Computed values

Formula, Case, Functional, Remark, "Gibbs energy of the second intermediate relative to the separated reactants (adduct, 25 °C) [kJ/mol]"
"Si–O bond scission in Si(OSiH3)2(OH)-OSiH3, a molecular model of SiO2, via acidic hydrolysis with H3O⁺ in water", "1 M etchant, 3 more waters treated explicitly, associative channel", ωB97M-V/SMD//B3LYP-D4, "this method missed its lab check; a structure keeps a stray imaginary mode; probably too high, as the hydronium must stay beside the bond", 80.4